Formula, Symmetry, System, Theory, Remark, Result, experimental value
BaSn2O3, Pca21, "neutral O vacancy (site 2 of 3), 24-atom cell, from the pure elements", LDA, doubtful: it includes the strain energy of another functional's geometry, formation enthalpy 4.21 eV, -
CuAlTiS₄, Imma, -, HSE06, -, average DOS within approximately ±0.4 eV of the Fermi level 0.027 states/eV per atom, -
RbTlBr₃, R3̄, "neutral Tl vacancy defect (site 1 of 2), vs. pure elements, 40 atoms/cell", GGA-PBEsol, -, formation enthalpy 1.71 eV, -
LaAuZnAs₂ (112̄0), P3m1, 8.6-Å-thick slab, vdW-DF2, -, electron affinity χ 3.30 eV, -
Ir₂Ni (001), Pnma, 7.9-Å-thick slab, GGA-PBEsol, -, workfunction 5.17 eV, -
NpAs2, P4/nmm, "neutral As vacancy (5-fold site), 24-atom cell", HSE06, -, average DOS within approximately ±0.4 eV of the Fermi level 0.332 states/eV per atom; spin polarization ratio near the Fermi energy 22.14 %; total spin moment ms of the cell 25.31 Bohr magnetons; maximum local spin moment 3.077 Bohr magnetons, -
Sn₂Se₃, R3̄m, -, rVV10, -, elastic tensor component C33 46.72 GPa; elastic tensor component C44 2.17 GPa; isotropic Poisson ratio (VRH) 0.418, -
RbLiZnO₂, I4̄m2, "Cd dopant on a Li site, 1 in every 5 substituted", r²SCAN, -, a-axis length 3.579 angstrom; lattice parameter c 11.79 angstrom; average distance from the impurity site to the 4 nearest atoms 2.239 angstrom; change in average atomic volume 8.003 %, -
SrZnGa2, Cmcm, "(001) surface, 10.1 Å film", r²SCAN, -, workfunction 4.03 eV, -
Ti2V3C4, C2/m, "(001) surface, 12.7 Å film", HSE06, -, calculated energy gap 0.00 eV, -
VMoF₆ (101̄0), R3̄, 4.5-Å-thick slab, r2SCAN+rVV10, -, electron affinity χ 5.84 eV, -
ZnGaNO, Pmc2₁, "neutral Zn-on-Ga antisite, vs. pure elements, 32 atoms/cell", HSE06, doubtful: it includes the strain energy of another functional's geometry, formation enthalpy 3.18 eV, -
Ti4MnRh3, P4/mmm, -, PET-OMat-S (machine-learned potential), -, cell volume per atom 14.5 Å^3/atom, -
La2PdRh, Pm, -, r²SCAN, -, vt (polycrystal) 1.473 km/s; Debye temperature from elastic constants 170.7 K, -
GaGeTe, C2/m, -, r2SCAN+D3(BJ), -, calculated energy gap 0.55 eV, -
In₂Ga₂ZnCuO₈, Pm, -, LDA, -, average DOS within approximately ±0.4 eV of the Fermi level 0.174 states/eV per atom; spin polarization ratio near the Fermi energy -72.41 %; maximum local spin moment 0.602 Bohr magnetons, -
Ca2LaN2, R-3m, -, HISS, -, average DOS within approximately ±0.2 eV of the Fermi level 0.127 states/eV per atom, -
PtSi₂, Pnnm, -, TM, -, average DOS within approximately ±0.2 eV of the Fermi level 0.338 states/eV per atom, -
stannite-type Cu₂CdSnSe₄, -, "Pb dopant on a Cu site, 1 in every 8 substituted", MACE-MPA-0+D3(BJ) (machine-learned potential), -, substitution energy E_sub 0.60 eV, -
rutile TiO₂ (110), P4₂/mnm, 13.0-Å-thick slab, Buckingham (force field), -, E_surf 1.77 J m⁻², "TiO2 (rutile, P42/mnm): mean surface energy 2.2 J/m² (anhydrous surface)"
CaRuGa2, R-3m, -, HSE06, -, calculated energy gap 0.00 eV, -
CaIr₂O₆ (101̄1), P3̄1m, 6.6-Å-thick slab, r²SCAN, doubtful, electron affinity χ 5.04 eV, -
hexagonal VB₂, -, "Al dopant on a B site, 1 in every 16 substituted", r2SCAN+SOC, doubtful: it includes the strain energy of another functional's geometry, substitution energy E_sub 4.53 eV, -
ordered Cd₀.₈Zn₀.₂S₀.₈Se₀.₂ (010), Imm2, 4.1-Å-thick slab, PET-OMat-S (machine-learned potential), -, E_surf 0.26 J m⁻², -
Cs₂KVCl₆, Fm3̄m, -, vdW-DF-C09, -, spin polarization ratio near the Fermi energy 100 %; maximum local spin moment 1.937 Bohr magnetons, -
ScCoGe (101̄0), P6̄2m, 11.0-Å-thick slab, GGA-PBEsol, -, mean distance to the closest neighbouring atom 2.500 angstrom; separation of the film's two opposite outermost atomic planes 9.865 angstrom; minimum interatomic distance 2.345 angstrom, -
L12 Fe₃Ge (311), -, 5.4-Å-thick slab, r²SCAN, -, average DOS within approximately ±0.2 eV of the Fermi level 0.647 states/eV per atom; spin polarization ratio near the Fermi energy -31.40 %; maximum local spin moment 2.996 Bohr magnetons, -
ordered Mg₀.₂₅Cd₀.₅Zn₀.₂₅Se, Pm, "neutral Zn vacancy defect, vs. pure elements, 32 atoms/cell", BLYP+D3(BJ), doubtful: it includes the strain energy of another functional's geometry, formation enthalpy 3.64 eV, -
SiO₂, Ibam, "Ge dopant on a Si site (site 1 of 2), 1 in every 18 substituted", GGA-PBEsol, -, calculated widest band gap in the vicinity of the Fermi level 5.301 eV; calculated HOMO-LUMO gap 5.301 eV, "undoped SiO2 (quartz, P3121): band gap 9.0 eV (approximate)"
AgGeSiP3, Cm, "(010) surface, 5.6 Å film", GGA-PBEsol, -, E_surf 0.73 J m⁻², -
Hf₅Te₄, I4/m, "Pt dopant on a Hf site (12-fold site), 10% Pt doping", GGA-PBEsol, -, average DOS within approximately ±0.4 eV of the Fermi level 0.550 states/eV per atom, -
L12 TiIr3, Pm-3m, "La substituting for Ti, 1 in 8", r²SCAN, -, average DOS within approximately ±0.4 eV of the Fermi level 0.742 states/eV per atom, -